Computed values

| Compound | Symmetry | System | Functional | Remark | Result |
|---|---|---|---|---|---|
| Pt2Pd5Al | Pbam, #55 | neutral Pt monovacancy (V(Pt)), 32-atom simulation cell | r2SCAN+SOC | - | DOS within ~0.4 eV of E_F 0.938 states/eV per atom |
| orthorhombic TiNiSi | Pnma | neutral Ni-on-Si antisite, 24-atom cell | HSE06 hybrid DFT | - | DOS within ~0.4 eV of E_F 0.399 states/eV per atom |
| InBi | P4/nmm | Mn substituting for In, 1 in 16 | r2SCAN meta-GGA | doubtful | DOS within ~0.4 eV of E_F 0.358 states/eV per atom |
| Nb4RhPt3 | P4/mmm, #123 | substitutional Zr on the Nb site (Zr(Nb)) (next to 4 Nb and 8 Pt), 1 out of 16 | r2SCAN+SOC | - | DOS within ~0.4 eV of E_F 0.659 states/eV per atom |
| β1-Cu3Al | Fm-3m | Pb substituting for Al, 1 in 8 | DFT-LDA | - | DOS within ~0.4 eV of E_F 0.267 states/eV per atom |
| SrPdGe3 | I4mm | Au substituting for Pd, 1 in 5 | HSE12s | - | DOS within ~0.4 eV of E_F 0.276 states/eV per atom |
| Sr2CaIr | Pnma | Fe substituting for Ir, 1 in 8 | HISS | - | DOS within ~0.4 eV of E_F 0.487 states/eV per atom; spin polarization ratio near the Fermi energy -3.37 %; total spin magnetic moment of the cell 2.465 μB; max. atomic spin moment m_s 3.066 μB |
| iron monoboride | Cmcm, #63 | substitutional Sb on the Fe site (Sb(Fe)), 1 out of 12 | DFT-LDA | - | DOS within ~0.4 eV of E_F 0.803 states/eV per atom; spin polarization ratio near the Fermi energy -44.69 %; total spin magnetic moment of the cell 13.2 μB; max. atomic spin moment m_s 1.480 μB |
| Nb2Cr3Fe | R-3m, #166 | substitutional Mo on the Nb site (Mo(Nb)), 1 out of 8 | DFT (PBEsol) | - | DOS within ~0.4 eV of E_F 1.317 states/eV per atom; spin polarization ratio near the Fermi energy 3.75 %; total spin magnetic moment of the cell 5.393 μB; max. atomic spin moment m_s 0.892 μB |
| Ir2ZnGa | Fm-3m, #225 | - | r2SCAN meta-GGA | doubtful | DOS within ~0.4 eV of E_F 0.282 states/eV per atom |
| Au3Ag7Al | P3, #143 | neutral Ag monovacancy (V(Ag)) (next to 9 Ag and 3 Au), 33-atom simulation cell | TM | - | DOS within ~0.4 eV of E_F 0.292 states/eV per atom |
| LaGa6 | P4/nbm, #125 | - | HSE06 hybrid DFT | doubtful | DOS within ~0.4 eV of E_F 0.102 states/eV per atom |